| Compound | Space group | Method | Remark | Volume per atom [Å3/atom] |
|---|---|---|---|---|
| Ni3O4 | Cmmm | r²SCAN+rVV10 | not the ground state; doubtful | 9 |